Simulation summary

r2SCAN+rVV10 gives PdZnIn (Cmcm) a bulk modulus of 113 GPa. r2SCANh predicts that LaSc24In7S48 (R3, no. 146) has a formation energy of -1.89 eV per atom.